Calculated properties

ordered HfS0.5Te1.5 (#6), substitutional Sb on the Te site (Sb_Te) (site 2 of 3), 1-in-12 replacement by PET-OMat-S (machine-learned potential) (remark: doubtful: it includes the strain energy of another functional's geometry) -> ΔE_sub 1.43 eV
YbHg2 (#191), substitutional Sc on the Yb site (Sc_Yb), 1-in-12 replacement by PET-OMat-S (machine-learned potential) -> ΔE_sub 0.34 eV
MgLa2Pd3As4 (#115), substitutional Ca on the Mg site (Ca_Mg), 1-in-4 replacement by DFT (PBEsol) -> ΔE_sub -0.26 eV
Ag3PS4 (Pmn21), V substituting for P, 1 in 4 by SevenNet-0 (machine-learned potential) -> ΔE_sub -1.52 eV
Pd5CuIn2 (Pbam), Pt substituting for Cu, 1 in 4 by DFT-LDA (remark: doubtful: it includes the strain energy of another functional's geometry) -> ΔE_sub 0.12 eV
ordered SnS0.5Te0.5 (#26), substitutional Sb on the Te site (Sb_Te), 1-in-8 replacement by DFT (PBEsol) (remark: doubtful: it relaxed to a cell whose proportions differ from the given one's by over 8%) -> ΔE_sub 1.01 eV
MgPbSe2 (R3m), Al substituting for Mg, 1 in 7 by DFT (PBEsol) -> ΔE_sub 1.18 eV
ZrTi5C6 (#164), substitutional N on the C site (N_C) (site 1 of 3), 1-in-24 replacement by PET-OMAD-S (machine-learned potential) -> ΔE_sub -2.61 eV
MoSi2-type Cr2Al, substitutional Re on the Cr site (Re_Cr), 1-in-18 replacement by AM05 (remark: doubtful: it includes the strain energy of another functional's geometry) -> ΔE_sub -0.18 eV
SrCu2O3 (#59), substitutional H on the O site (H_O) (6-fold site), 1-in-24 replacement by HSE06 hybrid DFT (remark: doubtful: it includes the strain energy of another functional's geometry) -> ΔE_sub 2.28 eV
Al8C3N4 (R-3m), Ag substituting for Al (next to 3 C), 1 in 24 by DFT (PBEsol) -> ΔE_sub 5.09 eV
La2ScPd4Si3 (#21), substitutional As on the Si site (As_Si) (5-fold site), 1-in-9 replacement by DFT (PBEsol) -> ΔE_sub -0.18 eV
Ba2Pt3AuGa4 (#115), substitutional Al on the Pt site (Al_Pt) (4-fold site), 1-in-12 replacement by DFT (PBEsol) (remark: doubtful) -> ΔE_sub 0.73 eV
anti-Ruddlesden–Popper Ca4Bi2O, substitutional N on the O site (N_O), 1-in-5 replacement by HSE06 hybrid DFT (remark: doubtful: it includes the strain energy of another functional's geometry) -> ΔE_sub 4.61 eV
Au3Cu (#221), substitutional Rh on the Au site (Rh_Au), 1-in-24 replacement by optB86b-vdW (remark: doubtful: it includes the strain energy of another functional's geometry) -> ΔE_sub 0.14 eV
2H-CuAlO2 (P63/mmc), P substituting for Cu, 1 in 8 by r2SCAN meta-GGA -> ΔE_sub 1.17 eV
Zn15In (P-6m2), Sn substituting for Zn (site 3 of 5), 1 in 45 by HSE06 hybrid DFT (remark: doubtful) -> ΔE_sub 0.88 eV
SbTaO4 (#52), substitutional Mo on the Ta site (Mo_Ta), 1-in-8 replacement by HSE06 hybrid DFT (remark: doubtful: it includes the strain energy of another functional's geometry) -> ΔE_sub 4.02 eV
Mn2CoGa (#216), substitutional vanadium on the Co site, 1-in-8 replacement by r2SCAN+rVV10 (remark: doubtful) -> ΔE_sub -0.21 eV
V7Ir (#139), substitutional Mo on the vanadium site (Mo_V) (site 2 of 3), 1-in-28 replacement by MACE-MPA-0 (machine-learned potential) -> ΔE_sub -0.13 eV
Fe6Co5Pd (#164), substitutional Ir on the Co site (Ir_Co) (site 3 of 3), 1-in-15 replacement by PET-OMat-S (machine-learned potential) -> ΔE_sub 0.09 eV
WPt (#38), substitutional Ir on the Pt site (Ir_Pt) (next to 4 Pt and 8 W), 1-in-18 replacement by HSE06 hybrid DFT -> ΔE_sub 0.05 eV
CaPd3Si2 (#44), substitutional Al on the Si site (Al_Si) (site 2 of 2), 1-in-12 replacement by DFT (PBEsol) -> ΔE_sub -0.37 eV
ordered Mg0.125Cd0.875Te (#160), substitutional Sb on the Te site (Sb_Te) (site 2 of 8), 1-in-24 replacement by SevenNet-0 (machine-learned potential) -> ΔE_sub 0.79 eV